| formula | case | method | mean length of the bonds involved in the stretch [Å] |
|---|---|---|---|
| hydroxylated (101) face of α-cristobalite SiO2 with 4.9 OH nm⁻² present as single silanols | band of the O-H stretch of OH bonded to Hf and Si (one mode per cell) at the reacting site before the step Hf-O-H* + Ti(OMe)4 → Hf-O-Ti(OMe)3* + MeOH (earlier: HfCl4 binds at O-H and loses Cl as HCl, then H2O replaces the grafted group's Cl with OH, releasing HCl (three times)), lateral cell size 1.6 nm² | rev-vdW-DF2 | 0.979 |